crystal & symmetry & case & measured & method & remark & result \\
\hline
(101)-oriented LaRuGe3 surface & I4mm, tetragonal & - & - & r2SCAN & - & surface energy per unit area 1.29 J m-2 \\
Hg4SiSe6 & Cc, monoclinic & - & - & r2SCAN+rVV10 & - & percentage area of the main crystallographic form in the equilibrium habit 25 % \\
Er2SnI2 & R-3m, rhombohedral & - & - & HSE06+D3 & 4f moments left out & net magnetic moment μ 0.00 μB per atom \\
TaMnGe & P-62m, hexagonal & - & - & r2SCAN & - & minimum swap energy ΔE_swap over pairs of unlike atoms 1.10 eV \\
Mo2BeB & Amm2 & - & - & r2SCAN & - & V/N 10.8 Å³/atom \\
Cu2InBSe4 & I-4, tetragonal & - & - & HSE06 & - & minimum swap energy ΔE_swap over pairs of unlike atoms 0.77 eV \\
Sc9Al3O2 & P-3m1 & - & - & PBEsol & - & bulk modulus B 92 GPa \\
(114)-oriented ordered MgTe0.25Se0.5S0.25 surface & P-4m2, tetragonal & - & - & r2SCAN & - & surface energy per unit area 0.49 J m-2 \\
Hf4ZrC4 & C2/m & (001) surface, slab: large & - & r2SCAN & - & energy of fluorine adsorption with the regularized-restored SCAN (r²SCAN) functional -3.439 eV \\
Ni7MnO16 & P-3m1, trigonal & - & - & r2SCAN+U+rVV10 & - & V/N 9.7 Å³/atom \\
lutetium aluminum garnet (Lu3Al5O12) & Ia-3d, cubic & V_O (q = 0) defect, O-rich & - & r2SCAN & - & defect formation energy 6.92 eV \\
barium nitridoborate (Ba3B2N4) & P2_12_12_1, orthorhombic & - & - & r2SCAN+rVV10 & - & shear modulus 23 GPa; Young's modulus E 63 GPa \\
ordered In1.5Ga0.5O3 & R-3, rhombohedral & P_i defect & - & r2SCAN, against HSE06's band edges & - & trap depth of the deepest defect level, relative to the nearest band edge 1.31 eV \\
(01-12)-oriented Sr7MgMn4Fe4O24 surface & R3m, rhombohedral & - & - & r2SCAN & - & surface energy per unit area 1.20 J m-2 \\
Sc4SbTe3 & I4/mmm & (100) surface & - & r2SCAN & - & work function 3.22 eV \\
Pb7InZr8O24 & P1, triclinic & - & - & B3LYP & - & formation energy from the elements -2.69 eV/atom \\
HgZn2Se3 & Cc, monoclinic & Ag_Hg defect & - & the study of a defect (r2SCAN+rVV10, against HSE06's band edges) & - & E_form (mid-gap Fermi level, growth conditions favoring the defect) 0.35 eV; defect formation energy at mid-gap on the lowest-energy site under the most favorable growth conditions 0.35 eV \\
Ba6Hf5S16 & I4/mmm, tetragonal & - & - & a learned potential, harmonic, on a structure that the potential relaxed and DFT didn't & - & minimum optical mode frequency at Γ from a machine-learning force field (MLFF, imaginary modes negative) 22 cm⁻¹; highest Γ-point phonon frequency without LO-TO splitting (machine-learning potential) 434 cm⁻¹; lowest cell-doubling zone-boundary phonon frequency (MLIP, imaginary modes shown as negative) -96 cm⁻¹; frequency of the most unstable phonon mode with a machine-learned interatomic potential (negative, or 0 if all modes are stable) -96 cm⁻¹; highest phonon frequency from a machine-learned interatomic potential 480 cm⁻¹ \\
Ag2HgGeTe3S & P1 & carriers: holes & - & HSE06 with spin-orbit coupling where it matters, averaged at 300 K, over all directions & - & ⟨mh*⟩ (HSE06) 0.46 m₀ \\
(30-31)-oriented γ-molybdenum monocarbide surface & - & - & - & r2SCAN & - & surface energy per unit area 3.48 J m-2 \\
orthorhombic YMnO3 & Pnma & - & - & r2SCAN & - & elongation of the equilibrium crystal habit 1.1; equilibrium morphology flatness 1.13; mean specific surface energy of the Wulff polyhedron 1.32 J m-2; 5 nm particle formation energy -2.909 eV/atom \\
chalcopyrite ZnSiP2 & I-42d & - & - & r2SCAN+rVV10 & - & elongation of the equilibrium crystal habit 1.03; equilibrium morphology flatness 1; percentage area of the main crystallographic form in the equilibrium habit 48 %; mean specific surface energy of the Wulff polyhedron 1.18 J m-2; 5 nm particle formation energy -0.219 eV/atom; Wadell sphericity of the Wulff polyhedron 0.938 \\
ordered Ga0.875Al0.125P & F-43m, cubic & - & - & r2SCAN & no self-trapped carrier was found & self-trapping energy of the hole polaron 0.00 eV \\
lithium nickel borate (LiNiBO3) & C2/c, monoclinic & - & - & r2SCAN+U & - & max. atomic moment 1.69 μB; μ0M 0.00 T; energy change from FM to the most stable non-FM ordering -3 meV per magnetic atom \\
zircon-type LuVO4 & I41/amd & - & - & r2SCAN+rVV10 & - & net magnetic moment μ 0.00 μB per atom \\
Sc7MoB24O48 & P1 & - & - & HSE06 & - & theoretical electronic band gap 4.06 eV \\
Ca5Nb5O17 & Pnnm & - & - & r2SCAN & - & formation energy from the elements -3.16 eV/atom \\
stannite CuZn2InS4 & I-42m & (102) surface & - & r2SCAN+rVV10 & - & surface energy per unit area 0.71 J m-2 \\
indium germanate (In2Ge2O7) & P2_1/c, monoclinic & - & - & r2SCAN+rVV10 & - & formation energy from the elements -1.87 eV/atom \\
Ga2SiTe & I-42d, tetragonal & Ga_i defect & - & r2SCAN+rVV10 & - & volume change on inserting one Ga atom 22.4 Å^3; net spin moment change of the simulation cell after inserting one gallium atom 0.00 μB \\
BaGaN & C2/m & - & - & r2SCAN+rVV10 & - & shear modulus 30 GPa; Young's modulus E 75 GPa \\
β-cobalt & - & - & Young's modulus = 199.7 GPa (β (fcc), 298 K); Co (P63/mmc): shear modulus = 77 GPa (polycrystal, 298 K) & r2SCAN+rVV10 & - & shear modulus 111 GPa; Young's modulus E 284 GPa \\